organosilicate glass (SiCOH) with CH3/Si = 2/3 (Si27C18O45H54 model), reaction Si-CH3 + HBr → Si-Br + CH4 of one molecule with one Si-CH3 bond, one representative site, d(Si–C) = 1.85 Å, attacked Si bound to 3 O + 1 C, leaving C to 3 H + 1 Si, ∠Si–C–X = 108°, 112°, 113°
functional: r2SCAN+rVV10
remark: the glass is a bond-switching model
zero-point correction to the energy of the molecule beside the bond before it reacts (relative to the free gas and the empty glass): 0.06 eV
zero-point correction to the reaction energy (from the free gas and the empty glass, with the by-product removed to the gas): 0.08 eV